Computed values

[DFT (PBEsol)] B2V3 [P4/mbm, no. 127]: formation energy per atom = -0.76 eV/atom [experiment: formation enthalpy -303.76 kJ/mol (298 K)]
[DFT (PBEsol)] PdNiSi2 [P21/m]: formation energy per atom = -0.59 eV/atom